First-principles data

* Fe2(O2)F5 [Imma]: r2SCAN+U electron density of states mass 4.2 m_e, effective density of conduction states at 300 K 2.1e+20 per cm³, distance to the next conduction band of its spin 0.00 eV, distance to the conduction bottom of the other spin 0.18 eV, hole mass 0.51 m_e, hole density of states mass 4.2 m_e